Computed values

PBEsol+U+V (U and V by linear response) predicts that FeCrO₃ [R-3] (element: Fe) has a largest atomic magnetic moment from PBEsol+U+V of 3.86 μ_B.
PBEsol+U+V (U and V by linear response) predicts that MnPaF₇ [Imma] (element: Mn) has a largest atomic magnetic moment from PBEsol+U+V of 4.10 μ_B.
PBEsol+U+V (U and V by linear response) gives thortveitite-type Cr₂P₂O₇ a largest atomic magnetic moment from PBEsol+U+V of 3.14 μ_B.
PBEsol+U+V (U and V by linear response) gives FeP₂O₄F₄ [C2] a largest atomic magnetic moment from PBEsol+U+V of 3.36 μ_B.
PBEsol+U+V (U and V by linear response) gives Cs3CoS3 [Cmcm] (element: Co) a largest atomic magnetic moment from PBEsol+U+V of 2.54 μ_B.
PBEsol+U+V (U and V by linear response) predicts that BaNi2PtO6 [P312] (element: Ni) has a largest atomic magnetic moment from PBEsol+U+V of 1.68 μ_B.
PBEsol+U+V (U and V by linear response) gives CsNiO₂ [C2/c] (element: Ni) a largest atomic magnetic moment from PBEsol+U+V of 0.90 μ_B.
PBEsol+U+V (U and V by linear response) predicts that Ca₄FeO₅ [R-3m] (element: Fe) has a largest atomic magnetic moment from PBEsol+U+V of 3.54 μ_B.